Simulation summary

Compound; Symmetry; Functional; Computed spin-resolved band gap (one channel) [eV]
Fr2Cu3CoF12; C2/m; HSE06 hybrid DFT; 2.76
Ac3Ni2GaO9; P-3m1; HSE06 hybrid DFT; 3.73
Sr2CuPtO6; I4/m; HSE06 hybrid DFT; 3.43
RbCuMnSe2S; P2_1/m; HSE06 hybrid DFT; 2.02
Sr2FeO3S; P4/nmm; HSE06 hybrid DFT; 1.80
Rb3AgMn2Br9; P-3m1; HSE06 hybrid DFT; 4.62
Rb3Li2MgF9; P-3m1; HSE06 hybrid DFT; 9.96
NiMnSbO6; P-31c; HSE06 hybrid DFT; 4.19